Computed values

We ran BEEF-vdW on the (110) surface of beta-ZrBaF₆ (6.3 Å film) and found that its conduction band minimum below the vacuum level is 2.1 eV.
We ran SCAN+rVV10 on the (010) surface of IrPTe (Pca2₁, orthorhombic) (12.1 Å film) and found that its conduction band minimum below the vacuum level is 4.4 eV.
We ran r²SCAN on the (100) surface of EuHfS₃ (europium hafnium sulfide) (Pnma, orthorhombic) (14.1 Å film) and found that its conduction band minimum below the vacuum level is 4.2 eV.
We ran SCAN+rVV10 on the (112̄0) surface of Y₂LuScO₆ (yttrium lutetium scandium oxide) (P6̄m2, hexagonal) (7.2 Å film) and found that its conduction band minimum below the vacuum level is 1.7 eV.
We ran HSE06 on a (001)-oriented slab of InI₂ (indium iodide) (about 11 Å thick, with Cl for the outermost I) and found that its conduction band minimum below the vacuum level is 3.8 eV.
When the (112̄0) surface of BiSrBaAt (R3m, rhombohedral) (7.5 Å film) is calculated with HSE06, the conduction band minimum below the vacuum level is 2.7 eV.
When the (001) surface of perovskite YGaO3 (Pnma) (10.5 Å film) is calculated with HSE03+SOC, the conduction band minimum below the vacuum level is 2.8 eV.
When the (112̄0) surface of MgLuAlO₄ (magnesium lutetium aluminum oxide) (R3m, rhombohedral) (5.0 Å film) is calculated with r2SCAN+D3(BJ), the conduction band minimum below the vacuum level is 1.8 eV.
When the (110) surface of AuSbTe (C2/c) (12.6 Å film) is calculated with HSE12, the conduction band minimum below the vacuum level is 4.2 eV.
When the (001) surface of InGa₂AlS₆ (indium gallium aluminum sulfide) (C2/c, monoclinic) (12.4 Å film) is calculated with HSE06, the conduction band minimum below the vacuum level is 4.5 eV.
We ran HSE06 on the (010) surface of Li₂NbO₃ (lithium niobium oxide) (C2/m, monoclinic) (13.2 Å film) and found that its conduction band minimum below the vacuum level is 2.6 eV.
When the (100) surface of CaAg₂SnS₄ (calcium silver tin sulfide) (I4̄2m, tetragonal) (9.2 Å film) is calculated with optB88-vdW, the conduction band minimum below the vacuum level is 4.4 eV.
We ran HISS+SOC on the (110) surface of Cs₂GeBr₆ (Fm3̄m, cubic) (15.1 Å film) and found that its conduction band minimum below the vacuum level is 4.9 eV.
We ran r2SCAN+D4 on the (112̄0) surface of AlB₃N₄ (R3m, rhombohedral) (6.7 Å film) and found that its conduction band minimum below the vacuum level is 3.0 eV.
We ran HSEsol on the (010) surface of Pb5S2Se3 (Immm) (12.1 Å film) and found that its conduction band minimum below the vacuum level is 3.2 eV.
When a 2D form of Bi₂Sb₂SeSTe₄ is calculated with HSEsol, the conduction band minimum below the vacuum level is 4.5 eV.
When the (0001) surface of YLuO₃ (yttrium lutetium oxide) (R3̄, rhombohedral) (19.8 Å film) is calculated with HSE06, the conduction band minimum below the vacuum level is 0.9 eV.
We ran r²SCAN on a 2D form of Mo₂S₂SeTe (remark: doubtful) and found that its conduction band minimum below the vacuum level is 3.7 eV.
We ran PBEsol on the (100) surface of KCaAs (potassium calcium arsenide) (P4/nmm, tetragonal) (7.6 Å film) and found that its conduction band minimum below the vacuum level is 2.7 eV.
When the (100) surface of BiSO (I4/mmm, tetragonal) (7.8 Å film) is calculated with HSEsol+SOC, the conduction band minimum below the vacuum level is 3.7 eV.
We ran r²SCAN on the (001) surface of Fe2GeO5 (Cmcm) (14.2 Å film) and found that its conduction band minimum below the vacuum level is 6.4 eV.
We ran HSE06 on the (010) surface of CaO₂ (calcium oxide) (Pna2₁, orthorhombic) (5.4 Å film) and found that its conduction band minimum below the vacuum level is 1.1 eV.
We ran WC on the (100) surface of MgCd2S3 (Cmc21) (18.4 Å film) and found that its conduction band minimum below the vacuum level is 4.0 eV.
When the (010) surface of InGaAl3Sb5 (Imm2) (6.6 Å film) is calculated with mBEEF, the conduction band minimum below the vacuum level is 4.9 eV.
We ran r2SCAN+D3(BJ)-ATM on the (010) surface of RbAgH2Br4 (I222) (12.1 Å film) and found that its conduction band minimum below the vacuum level is 2.5 eV.
We ran LDA on the (100) surface of La₂OSe₂ (Cmc2₁, orthorhombic) (4.2 Å film) and found that its conduction band minimum below the vacuum level is 3.3 eV.
We ran r²SCAN on the (010) surface of CdPb₂SeTe₂ (Imm2, orthorhombic) (12.4 Å film) and found that its conduction band minimum below the vacuum level is 4.0 eV.
We ran HSE06 on the (110) surface of Ag₂Sn₃Se₈ (silver tin selenide) (C2/m, monoclinic) (13.0 Å film) and found that its conduction band minimum below the vacuum level is 4.5 eV.
When the (11-20) surface of Cd5S2Se3 (R3m) (8.5 Å film) is calculated with r²SCAN, the conduction band minimum below the vacuum level is 4.2 eV.
We ran PBEsol on the (001) surface of TlTaSe₃ (thallium tantalum selenide) (Pnma, orthorhombic) (14.7 Å film) and found that its conduction band minimum below the vacuum level is 4.9 eV.
We ran EV93 on the (010) surface of GaNbO4 (P2/c) (5.6 Å film) (remark: doubtful: the cells may differ in a second way, such as a distortion that only some of them made, so their differences needn't come from the stated change) and found that its conduction band minimum below the vacuum level is 3.1 eV.
When a (100) film of TiGeO4 (about 9 Å thick (on the ordered crystal's own axes), with Sn for the outermost Ti) is calculated with HSE06, the conduction band minimum below the vacuum level is 4.3 eV.